Simulation summary

r2SCAN+rVV10 predicts that a surface W atom (bonded to 10 W, and to Cl of the adsorbate; level with the adsorbate-free surface's top heavy atom; one of 6 alike) beside reacted InCl3 (split into In (on W) and 3 × Cl (on W)) on bare (110)-oriented tungsten surface (coverage 0.88 per nm²) (remark: other products may be lower) has a minimum bond distance r_min(W–W) of 2.66 Å, a W-W bond length (max) of 3.21 Å and a substrate–adsorbate bond distance d(W–Cl) of 2.59 Å.